Simulation summary

1. GeSi<sub>3</sub>O<sub>8</sub> in Cmmm: GGA-PBEsol m<sub>e</sub>* 0.42 m_0
2. Sc3Ga2AlN6 in P3m1: AM05 m<sub>e</sub>* 0.27 m_0
3. TaNbO5 in Pmn21, +1.5% biaxial strain in the (001) plane: GGA-PBEsol m<sub>e</sub>* 0.59 m_0
4. Hf<sub>2</sub>SrCaO<sub>6</sub> in P4/mmm: r²SCAN m<sub>e</sub>* 0.50 m_0
5. GaInCdO<sub>4</sub> in Imma, -2.25% biaxial strain in (100), no Poisson relaxation: GGA-PBE m<sub>e</sub>* 0.18 m_0
6. NaCrO2 in C2/m, -1.5% biaxial strain in the (001) plane: GGA-PBEsol (remark: doubtful) m<sub>e</sub>* 1.82 m_0
7. GeSi5C5Sn in R3, -1% biaxial strain in the (0001) plane: GGA-PBE (remark: doubtful) m<sub>e</sub>* 0.36 m_0
8. MgGeO<sub>3</sub> in R32, +1.6% biaxial strain in (11-20), no Poisson relaxation: GGA-PBE m<sub>e</sub>* 0.28 m_0
9. Zn<sub>3</sub>MgO<sub>4</sub> in R3m, -2% [1-100] uniaxial strain: GGA-PBEsol (remark: doubtful: the differences between the cells may be largely numerical noise or rounding) m<sub>e</sub>* 0.18 m_0
10. SnTi<sub>2</sub>Pb<sub>3</sub>O<sub>9</sub> in Pm, (001)-plane biaxial strain: +1.5%: LDA+U (remark: doubtful) m<sub>e</sub>* 0.89 m_0
11. GaInS<sub>2</sub> in P6<sub>3</sub>mc: DFT-LDA m<sub>e</sub>* 0.14 m_0
12. chalcopyrite AlCuS<sub>2</sub>: PW91 m<sub>e</sub>* 0.21 m_0 [experimental value: electron mass 0.12 m_e (single crystal, exciton reflectivity analysis)]
13. Sn<sub>4</sub>S<sub>7</sub>Se in Cm, +1% [001] uniaxial strain: PBE+D3(BJ) m<sub>e</sub>* 0.38 m_0
14. TaTi<sub>2</sub>LaO<sub>8</sub> in I-4m2: GGA-PBEsol m<sub>e</sub>* 1.05 m_0
15. monoclinic ZrO2 in P21/c, +2% uniaxial strain along [001], other dimensions held: DFT-LDA m<sub>e</sub>* 1.47 m_0
16. Ga<sub>4</sub>Hg<sub>11</sub>P<sub>4</sub>Cl<sub>16</sub> in C2/m, -1% [001] uniaxial strain: r2SCAN+D4 m<sub>e</sub>* 0.65 m_0
17. GeSi5N8 in I-4, +4.5% biaxial strain in the (100) plane, other dimensions held: r2SCAN+D3(BJ)-ATM m<sub>e</sub>* 0.44 m_0
18. Ga<sub>2</sub>B<sub>3</sub>N<sub>4</sub>As in Imm2: GGA-PBEsol m<sub>e</sub>* 0.39 m_0
19. H<sub>4</sub>MnO<sub>2</sub>BrCl in Cm, +1% [010] uniaxial strain: GGA-PBE (remark: doubtful) m<sub>e</sub>* 2.57 m_0
20. Si<sub>3</sub>Ge<sub>3</sub>N<sub>8</sub> in R3, +4.5% [0001] uniaxial strain: PBE+D3(BJ) m<sub>e</sub>* 0.31 m_0
21. In<sub>2</sub>Ba<sub>3</sub>O<sub>6</sub> in I4/mmm, (100)-plane biaxial strain: -1.6%: GGA-PBEsol m<sub>e</sub>* 0.31 m_0
22. Cd<sub>2</sub>Mg<sub>3</sub>O<sub>5</sub> in Immm, (001)-plane biaxial strain: +3%: DFT-LDA m<sub>e</sub>* 0.23 m_0
23. Zr2N2S in P-3m1, -1.2% biaxial strain in the (11-20) plane: GGA-PBEsol m<sub>e</sub>* 0.43 m_0
24. BiNaO<sub>3</sub> in R3c: GGA-PBEsol m<sub>e</sub>* 0.66 m_0